Within r2SCAN, ordered AlAs₀.₇₅P₀.₂₅ (P4̄3m) is found to have a net moment of 0.00 μB per atom.
Li3PaSe4 (P2/c) was studied in r2SCAN, where its net moment equals 0.00 μB per atom.